Simulation summary

| Formula | Symmetry | Case | Method | Remark | Result | lab value |
|---|---|---|---|---|---|---|
| C9H11ClN2O | P-1 | at 1 gigapascals | r2SCAN+D4 | doubtful | direction-averaged hole mass mh (harmonic mean) 1.741 m_0 | - |
| Ag2GaAsSe4 | I-4 | - | r2SCAN | - | direction-averaged hole mass mh (harmonic mean) 0.643 m_0; median optical excitation energy 3.252 eV | - |
| RbTaI6 | R-3m | - | SCAN | - | direction-averaged hole mass mh (harmonic mean) 1.431 m_0 | - |
| NaCaSbCl6 | P312 | - | PBEsol | - | direction-averaged hole mass mh (harmonic mean) 1.566 m_0 | - |
| Cs2Ag2ZrSe4 | C2 | - | r2SCAN | doubtful | direction-averaged hole mass mh (harmonic mean) 1.876 m_0 | - |
| AgHF2 | P63/mmc | +2.4% (0001) biaxial strain | r2SCAN | doubtful | direction-averaged hole mass mh (harmonic mean) 4.896 m_0 | - |
| beta-O | R-3m | - | LDA+SOC | doubtful | direction-averaged hole mass mh (harmonic mean) 3.845 m_0 | - |
| YScIn2N4 | R3m | +1% biaxial strain in the (0001) plane | r2SCAN | - | direction-averaged hole mass mh (harmonic mean) 0.443 m_0; E_strained − E_unstrained 3.022 meV per atom; average of the two in-plane principal stresses (tension taken as positive) 4.016 GPa | - |
| Bi4SeSTe4 | C2/m | ordering with C2/m symmetry, 100% of pairs unlike | rev-vdW-DF2 | - | direction-averaged hole mass mh (harmonic mean) 0.126 m_0; energy relative to the Pm ordering 0.283 meV per atom | - |
| GeH2Br2 | C2/c | - | rVV10 | doubtful | direction-averaged hole mass mh (harmonic mean) 1.823 m_0 | - |
| Hf2SnS3Se3 | P3m1 | - | TASK | - | direction-averaged hole mass mh (harmonic mean) 0.328 m_0 | - |
| anti-B-sesquioxide-type Mg3N2 | C2/m | - | PBEsol | doubtful | direction-averaged hole mass mh (harmonic mean) 1.228 m_0 | - |
| C7H8S | P21 | - | r2SCAN+rVV10 | - | direction-averaged hole mass mh (harmonic mean) 4.997 m_0 | - |
| Na3TeF | Pm-3m | +1.5% (001) biaxial strain | revTPSS | - | direction-averaged hole mass mh (harmonic mean) 0.791 m_0; E_strained − E_unstrained 0.630 meV per atom; average of the two in-plane principal stresses (tension taken as positive) 0.968 GPa | - |
| chalcopyrite CuGaS2 | - | - | PBEsol | - | direction-averaged hole mass mh (harmonic mean) 0.346 m_0 | hole mass 0.69 m_e (chalcopyrite) |
| Cs2Cu2Cd2Se3S | Cm | +2.25% uniaxial strain along [100], other dimensions held | r2SCAN | - | direction-averaged hole mass mh (harmonic mean) 1.471 m_0; E_strained − E_unstrained 1.609 meV per atom; uniaxial tensile stress (negative in compression) 0.762 GPa | - |
| cinnabar-type HgSe | - | +3.6% [11-20]/[1-100] shear strain | TASK | - | direction-averaged hole mass mh (harmonic mean) 0.875 m_0; median optical excitation energy 4.367 eV | unstrained HgSe (zinc blende, F-43m): hole mass 0.78 m_e |
| GaAl4As5 | I-4m2 | +2% strain applied along the [110] axis | r2SCAN+rVV10 | - | direction-averaged hole mass mh (harmonic mean) 0.241 m_0 | - |
| C4H10Br2CuN10 | P-1 | at 4 GPa | r2SCAN+D3(BJ) | - | direction-averaged hole mass mh (harmonic mean) 2.660 m_0; maximum site-projected spin moment 0.588 μ_B | - |
| SrCu2S2 | I4/mmm | - | PBEsol+D3 | - | direction-averaged hole mass mh (harmonic mean) 1.185 m_0; arithmetic mean of the Voigt and Reuss shear moduli 34.08 GPa; polycrystalline Young's modulus (Hill) 90.26 GPa; elastic stiffness coefficient c11 164.1 GPa; elastic stiffness coefficient c12 39.77 GPa | - |
| BaAl4O7 | C2/c | +3.6% strain applied along the [001] axis | r2SCAN | doubtful | direction-averaged hole mass mh (harmonic mean) 2.112 m_0 | - |
| KMg4PAs2 | P4/mmm | at 4 GPa | GLLB-SC | doubtful | direction-averaged hole mass mh (harmonic mean) 0.612 m_0 | - |
| La2PbI2 | R-3m | -1% (001) biaxial strain | r2SCAN+rVV10 | - | direction-averaged hole mass mh (harmonic mean) 0.628 m_0; E_strained − E_unstrained 1.469 meV per atom; average of the two in-plane principal stresses (tension taken as positive) -0.577 GPa | - |
| C6H4ClNO | P21 | -1% (100) biaxial strain | mTASK | doubtful | direction-averaged hole mass mh (harmonic mean) 3.760 m_0 | - |